* monoclinic Li₈SrCaBi₄ (space group P2/m, No. 10): LDA (VWN) m_h* (harmonic average over directions) 0.168 m₀
* orthorhombic FrZnI₃ (space group Cmc2₁, No. 36): DFT (PBEsol) m_h* (harmonic average over directions) 0.664 m₀, G_Hill 4.33 GPa, Hill-averaged Young's modulus 11.02 GPa, Voigt-Reuss-Hill Poisson ratio ν_VRH 0.271, polycrystalline P-wave velocity 1.625 km s⁻¹